compound	space group	theory	remark	E<sub>mix</sub> (ref. Pb<sub>2</sub>Ti<sub>3</sub>O<sub>8</sub> and Ba<sub>2</sub>Ti<sub>3</sub>O<sub>8</sub>, both C2/m) [meV per atom]
BaPbTi<sub>3</sub>O<sub>8</sub>	Cm	rSCAN	doubtful: it includes the strain energy of another functional's geometry	-12.16